Calculated properties

## zincite (ZnO), substitutional Rh on the Zn site, neutral defect with 3 unpaired electrons, concentration 1 × 10²⁰ cm⁻³, directionally averaged
PBEsol (partly with r2SCAN force constants) + T-matrix and Boltzmann transport results
remark: the same calculation in r2SCAN missed its lab check; leaves out scattering by the defect's spin or reorientation
lattice thermal conductivity at 300 K (with only the defect's mass change): 42.1 W/(m K)
lattice thermal conductivity at 300 K (with only the defect's force-constant change): 29.4 W/(m K)

## wurtzite GaN, substitutional Li on the Ga site, neutral defect with 2 unpaired electrons, concentration 1 × 10²⁰ cm⁻³, directionally averaged
HSE06 (partly with r2SCAN force constants) + T-matrix and Boltzmann transport results
remark: the same calculation in r2SCAN missed its lab check; leaves out scattering by the defect's spin or reorientation; the change in the bonds probably reaches beyond the atoms calculated; from a small supercell, whose images affect the defect strongly; rough, as its distortion may be an artifact of one k-point
lattice thermal conductivity at 300 K (with only the defect's mass change): 167 W/(m K)
lattice thermal conductivity at 300 K (with only the defect's force-constant change): 78.9 W/(m K)

## w-AlN, substitutional W on the Al site, q = +2, S = 1/2, n_def = 1 × 10²⁰ cm⁻³, no scattering by free electrons or holes
HSE06 (partly with r2SCAN force constants) + T-matrix and Boltzmann transport results
remark: the same calculation in r2SCAN missed its lab check on dopants that give free carriers; the defect's scattering is probably a little low; leaves out scattering by the defect's spin or reorientation; from a small supercell, whose images affect the defect strongly; the force constants are rough
lattice thermal conductivity at 300 K (perpendicular to c): 88.8 W/(m K)
lattice thermal conductivity at 300 K (along c): 94.6 W/(m K)

## bixbyite In2O3 (Ia-3, #206), substitutional Au on the In site, In site with S6 symmetry, neutral charge state, defect concentration 1 × 10²⁰ cm⁻³
r2SCAN + T-matrix and Boltzmann transport results
remark: this method missed its lab check
lattice thermal conductivity at 300 K (with only the defect's mass change): 12.4 W/(m K)
lattice thermal conductivity at 300 K (with only the defect's force-constant change): 12.5 W/(m K)

## zinc-blende GaAs (F-43m), interstitial P, charge -1, no free-carrier scattering
PBEsol (partly with r2SCAN force constants) + T-matrix and Boltzmann transport results
remark: the same calculation in r2SCAN missed its lab check on dopants that give free carriers; the defect's scattering is probably a little low; from a small supercell, whose images affect the defect strongly
lattice thermal conductivity at 300 K (1e17 defects/cm³): 35.8 W/(m K)
lattice thermal conductivity at 300 K (1e18 defects/cm³): 34.9 W/(m K)
lattice thermal conductivity at 300 K (1e19 defects/cm³): 29.0 W/(m K)
lattice thermal conductivity at 300 K (1e20 defects/cm³): 16.0 W/(m K)
lattice thermal conductivity at 300 K (1e21 defects/cm³): 5.90 W/(m K)

## monoclinic ZrO2 (P21/c, #14), vacancy on O's site, fourfold-coordinated O site, neutral, directionally averaged
HSE06 (partly with r2SCAN force constants) + T-matrix and Boltzmann transport results
remark: the same calculation in r2SCAN missed its lab check; the host's anharmonic force constants fit less well than usual; a lower structure may have been missed; this charge state may not be the stable one
lattice thermal conductivity at 300 K (1e17 defects/cm³): 10.6 W/(m K)
lattice thermal conductivity at 300 K (1e18 defects/cm³): 10.6 W/(m K)
lattice thermal conductivity at 300 K (1e19 defects/cm³): 10.6 W/(m K)
lattice thermal conductivity at 300 K (1e20 defects/cm³): 10.2 W/(m K)
lattice thermal conductivity at 300 K (1e21 defects/cm³): 7.89 W/(m K)

## beta-Ga2O3, substitutional Sr on the Ga site, 1×10²⁰ defects per cm³ on octahedral gallium sites, each of charge -1, ignoring scattering by free electrons and holes, mean over crystal directions
HSE06 (partly with r2SCAN force constants) + T-matrix and Boltzmann transport results
remark: the same calculation in r2SCAN missed its lab check on dopants that give free carriers; the defect's scattering is probably a little low
lattice thermal conductivity at 300 K (with only the defect's force-constant change): 13.0 W/(m K)

## ZnInGaO4 (R3m, #160), substitutional Pb on the Ga site, modeled as ordered, q = +1 defects at 1E20/cm³, no phonon scattering by electrons or holes
r2SCAN + T-matrix and Boltzmann transport results
remark: this method missed its lab check on dopants that give free carriers; the defect's scattering is probably a little low; the real, disordered material conducts heat much less well
lattice thermal conductivity at 300 K (perpendicular to c): 20.0 W/(m K)
lattice thermal conductivity at 300 K (along c): 14.3 W/(m K)

## zinc-blende ZnSe (F-43m, #216), substitutional C on the Se site, defect charge -2, concentration 1e20 cm⁻³, carrier-phonon scattering not included
HSE06 (partly with r2SCAN force constants) + T-matrix and Boltzmann transport results
remark: the same calculation in r2SCAN missed its lab check on dopants that give free carriers; the defect's scattering is probably a little low
lattice thermal conductivity at 300 K (free paths limited by boundaries to 20 nm): 3.24 W/(m K)
lattice thermal conductivity at 300 K (free paths limited by boundaries to 100 nm): 6.08 W/(m K)
lattice thermal conductivity at 300 K (free paths limited by boundaries to 1000 nm): 10.1 W/(m K)

## wurtzite InN (P63mc), B on In's site, charge +1, 1 unpaired electron, B relaxed off the site, no free-carrier scattering, averaged over directions
r2SCAN + T-matrix and Boltzmann transport results
remark: this method missed its lab check on dopants that give free carriers; the defect's scattering is probably a little low; leaves out scattering by the defect's spin or reorientation
lattice thermal conductivity at 300 K (1e17 defects/cm³): 117 W/(m K)
lattice thermal conductivity at 300 K (1e18 defects/cm³): 114 W/(m K)
lattice thermal conductivity at 300 K (1e19 defects/cm³): 92.2 W/(m K)
lattice thermal conductivity at 300 K (1e20 defects/cm³): 45.1 W/(m K)
lattice thermal conductivity at 300 K (1e21 defects/cm³): 14.7 W/(m K)

## 4H-SiC (P63mc, #186), interstitial Ti, 4H, q = +2, S = 2/2, phonon–free-carrier scattering neglected, nd = 1×10²⁰ cm⁻³, isotropic average
HSE06 (partly with r2SCAN force constants) + T-matrix and Boltzmann transport results
remark: the same calculation in r2SCAN missed its lab check on dopants that give free carriers; the defect's scattering is probably a little low; leaves out scattering by the defect's spin or reorientation; from a small supercell, whose images affect the defect strongly
lattice thermal conductivity at 300 K (free paths limited by boundaries to 20 nm): 23.5 W/(m K)
lattice thermal conductivity at 300 K (free paths limited by boundaries to 100 nm): 50.3 W/(m K)
lattice thermal conductivity at 300 K (free paths limited by boundaries to 1000 nm): 105 W/(m K)

## monoclinic HfO2 (P21/c), Mn on Hf's site, charge -2, 5 unpaired electrons, no free-carrier scattering, 1e20 defects/cm³, averaged over directions
HSE06 (partly with r2SCAN force constants) + T-matrix and Boltzmann transport results
remark: the same calculation in r2SCAN missed its lab check on dopants that give free carriers; leaves out scattering by the defect's spin or reorientation; the host's anharmonic force constants fit less well than usual
lattice thermal conductivity at 300 K (with only the defect's mass change): 12.4 W/(m K)